DFT results

Compound  Space group  System  Functional  Remark  Result
NbRu5Si4  P4/mmm  (110) surface, 8.2 Å film  DFT (PBEsol)  -  DOS within ~0.2 eV of EF 0.540 states/eV per atom
Ru2NiCu  P4/mmm  (110) surface, 5.4 Å film  vdW-DF3-opt2  -  DOS within ~0.2 eV of EF 1.605 states/eV per atom
Au3In4Sn2  I-4m2  (100) surface, 7.0 Å film  r²SCAN+SOC  doubtful  DOS within ~0.2 eV of EF 0.478 states/eV per atom
rhombohedral Fe₅Al₂ intermetallic  R3̄m, No. 166  (101̄1) facet, 10.2-Å-thick slab  DFT (LDA)  -  DOS within ~0.2 eV of EF 0.928 states/eV per atom; spin polarization near the Fermi level -40.83 %; maximum atom-resolved spin moment 2.734 μB
hexagonal TaNb₃C₂N₂  P6̄m2, No. 187  (112̄0) facet, 4.5-Å-thick slab  hybrid DFT (HSE06)  -  DOS within ~0.2 eV of EF 0.504 states/eV per atom
rhombohedral Nb₆Mn₇ intermetallic  R3̄m, No. 166  (101̄1) facet, 8.2-Å-thick slab  DFT (r2SCAN)  doubtful  DOS within ~0.2 eV of EF 0.930 states/eV per atom; spin polarization near the Fermi level 2.97 %; maximum atom-resolved spin moment 3.986 μB
monoclinic La₂CoAg intermetallic  P2₁/m, No. 11  -  DFT (PBEsol)  -  DOS within ~0.2 eV of EF 0.747 states/eV per atom; GH 13.79 GPa; Hill Young's modulus EH 38.20 GPa; ν (Hill average) 0.385; polycrystalline P-wave velocity 3.108 km/s; polycrystalline shear wave velocity 1.343 km/s
monoclinic nickel aluminum phosphide Ni₂AlP  P2₁/c, No. 14  (010) facet, 8.2-Å-thick slab  rev-vdW-DF2  -  DOS within ~0.2 eV of EF 0.529 states/eV per atom
hexagonal V₄SnC₂Se  P6̄m2, No. 187  (112̄0) facet, 7.7-Å-thick slab  rev-vdW-DF2  -  DOS within ~0.2 eV of EF 0.814 states/eV per atom
C14 Laves phase YbCd₂  -  (101̄0) facet, 10.2-Å-thick slab  DFT (r2SCAN)  doubtful  DOS within ~0.2 eV of EF 1.939 states/eV per atom
orthorhombic strontium lanthanum silicide SrLaSi₃  Cmcm, No. 63  (100) facet, 9.0-Å-thick slab  r²SCAN+SOC  doubtful  DOS within ~0.2 eV of EF 0.696 states/eV per atom
rhombohedral CoPt₃ intermetallic  R3̄m, No. 166  (112̄0) facet, 8.2-Å-thick slab  hybrid DFT (HSE06)  -  DOS within ~0.2 eV of EF 0.346 states/eV per atom; spin polarization near the Fermi level -29.08 %; maximum atom-resolved spin moment 2.477 μB
tetragonal Pt₃Cu intermetallic  P4/mmm, No. 123  (110) facet, 7.7-Å-thick slab  DFT (PBEsol)  -  DOS within ~0.2 eV of EF 1.282 states/eV per atom
tetragonal barium manganese carbide BaMn₂C₂  I4/mmm, No. 139  -  DFT (LDA)  -  DOS within ~0.2 eV of EF 0.810 states/eV per atom; spin polarization near the Fermi level -1.24 %; maximum atom-resolved spin moment 0.783 μB
Fe₄Al₃ intermetallic  -  slab cut parallel to the (001) plane, thickness ≈ 10 Å, indexed as {100} in the underlying cubic cell  DFT (PBEsol)  -  DOS within ~0.2 eV of EF 0.741 states/eV per atom; spin polarization near the Fermi level -26.53 %; maximum atom-resolved spin moment 2.047 μB
rutile VO2  P42/mnm  -  DFT (PBEsol)  -  DOS within ~0.2 eV of EF 0.503 states/eV per atom; spin polarization near the Fermi level 83.15 %; maximum atom-resolved spin moment 0.801 μB
cubic LaYAgCu intermetallic  F4̄3m, No. 216  (110) facet, 7.6-Å-thick slab  r²SCAN+SOC  -  DOS within ~0.2 eV of EF 0.971 states/eV per atom
FeNi4Al  C2/m  (100) surface, 3.8 Å film  hybrid DFT (HSE06)  -  DOS within ~0.2 eV of EF 0.248 states/eV per atom; spin polarization near the Fermi level -21.70 %; maximum atom-resolved spin moment 3.319 μB
rhombohedral RhCo₂Al₄ intermetallic  R3̄m, No. 166  (112̄0) facet, 10.2-Å-thick slab  DFT (r2SCAN)  -  DOS within ~0.2 eV of EF 0.663 states/eV per atom
tetragonal V₈Cr intermetallic  I4/mmm, No. 139  (101) facet, 8.4-Å-thick slab  hybrid DFT (HSE06)  -  DOS within ~0.2 eV of EF 0.938 states/eV per atom
orthorhombic AgZn₄ intermetallic  Immm, No. 71  -  MGGAC  -  DOS within ~0.2 eV of EF 0.239 states/eV per atom
tetragonal Sc₄SiTe₃  I4/mmm, No. 139  (100) facet, 11.4-Å-thick slab  DFT (r2SCAN)  -  DOS within ~0.2 eV of EF 0.490 states/eV per atom
orthorhombic TaMoS₃Se  Pmc2₁, No. 26  ultrathin sheet, layer number N = 1  HSE06+D3(BJ)  -  DOS within ~0.2 eV of EF 0.268 states/eV per atom
AuInBi  P63mc  (10-10) surface, 7.8 Å film  MGGAC  -  DOS within ~0.2 eV of EF 0.406 states/eV per atom